B2NP [Pmn21] was studied in HSE06, where its computed minimum direct band gap equals 1.548 eV.